Simulation summary

MnCoGe (Pnma) was studied in r2SCAN, where its volume equals 13.0 Å³/atom.